{"formula": "tetragonal URu2Si2", "sg": "I4/mmm, tetragonal", "case": "(100) surface plane, 8.2-Å-thick slab", "xc": "LDA", "remark": "not the ground state", "net spin moment [μB/atom]": 0.34}
{"formula": "trigonal Fe7Co2", "sg": "P-3m1, trigonal", "case": "(0001) surface plane, 7.3-Å-thick slab", "xc": "r2SCAN", "net spin moment [μB/atom]": 2.62}
{"formula": "tetragonal FeCuO", "sg": "P4/nmm, tetragonal", "xc": "PBEsol", "remark": "not the ground state", "net spin moment [μB/atom]": 1.03}
{"formula": "Fe5Pt", "sg": "R-3m", "case": "(11-20) surface, 5.8 Å film", "xc": "PBEsol", "remark": "not the ground state", "net spin moment [μB/atom]": 2.43}
{"formula": "CoNi2RuCu3", "sg": "Imm2", "xc": "OFR2", "net spin moment [μB/atom]": 0.45}
{"formula": "orthorhombic Mg2Sc3Ni2", "sg": "Cmmm, orthorhombic", "case": "(110) surface plane, 3.6-Å-thick slab", "xc": "r2SCAN", "net spin moment [μB/atom]": 0.26}
{"formula": "monoclinic manganese gallate", "sg": "C2/m, monoclinic", "case": "(010) surface plane, 4.5-Å-thick slab", "xc": "PBEsol", "remark": "not the ground state", "net spin moment [μB/atom]": 0.70}
{"formula": "β-BiFeO3", "sg": "Pnma", "case": "(001) surface, 5.4 Å film", "xc": "PBEsol", "remark": "not the ground state", "net spin moment [μB/atom]": 0.80}